WC predicts that monoclinic SnGe3S2Se2 (Pm, #6) has a conduction-band effective mass of 0.38 m₀. PBE gives rhombohedral NaCrSSe (R3m, #160) a conduction-band effective mass of 0.44 m₀. PBE gives monoclinic BiS2 (C2/m, #12) a conduction-band effective mass of 0.35 m₀. LDA predicts that orthorhombic Y2AlN3 (Immm, #71) (remark: doubtful) has a conduction-band effective mass of 0.25 m₀. PBEsol predicts that zinc-blende AlN has a conduction-band effective mass of 0.37 m₀. PBE+D3(BJ)+SOC gives cubic Li5BiO (F-43m, #216) (pressure: 8 GPa) (remark: doubtful: the gap is so narrow that the bands may be inverted) a conduction-band effective mass of 0.05 m₀. PBEsol predicts that rhombohedral ScAlO3 (R3, #146) ((0001) in-plane biaxial strain of -1%) (remark: doubtful: the k-points may have missed a band edge, or a crossing of bands) has a conduction-band effective mass of 2.58 m₀. optB88-vdW predicts that monoclinic WSeTe (Cm, #8) has a conduction-band effective mass of 0.63 m₀. LDA predicts that monoclinic Cu2InAlO4 (P2/m, #10) has a conduction-band effective mass of 0.59 m₀. PBE predicts that monoclinic Zn2InAl3O8 (Cm, #8) ((010) in-plane biaxial strain of -1.5%) has a conduction-band effective mass of 0.29 m₀. r2SCAN predicts that hexagonal Ca5ZnO6 (P-6m2, #187) ((0001) in-plane biaxial strain of +3%) has a conduction-band effective mass of 0.47 m₀. PBE+D3 gives SrCaSn2O6 (Fm-3m) (at 7.5 GPa) a conduction-band effective mass of 0.20 m₀.